Calculated properties

formula	symmetry	theory	result
tetragonal N1 Te1 Th1	P4/nmm, #129	r²SCAN+rVV10	largest local moment 0.37 Bohr magnetons; volume magnetization μ0M 0.00 T; absolute value of the spin polarization at EF 0.0 %; energy of the lowest non-ferromagnetic order relative to the ferromagnetic state -9.2 meV per magnetic atom
monoclinic Ni1 O6 Rh1 Sr2	P2_1/c, #14	r²SCAN+U	largest local moment 1.66 Bohr magnetons; volume magnetization μ0M 0.00 T; energy of the lowest non-ferromagnetic order relative to the ferromagnetic state -13 meV per magnetic atom